First-principles data

Compound & Symmetry & System & Method & Result \\
\hline
Cs2PdAuO4 & Amm2 & neutral Pd vacancy, 32-atom cell, from the pure elements & DFT (r2SCAN) & ΔE$_{f}$ 4.05 eV \\
Zr$_{4}$In$_{2}$N(101) slab & I4$_{1}$/amd, tetragonal & 8.7 Å slab & SevenNet-l3i5 (machine-learned potential) & specific surface energy 1.19 J/m^2 \\
PtCuZn3 & C2/c & - & DFT-PBEsol & ΔE$_{f}$ -0.30 eV atom⁻¹ \\
thortveitite-type In$_{2}$Ge$_{2}$O$_{7}$ & C2/m, monoclinic & Ca$_{\mathrm{In}}$, site fraction 1/6 & DFT-PBEsol & ΔE$_{sub}$ -1.53 eV \\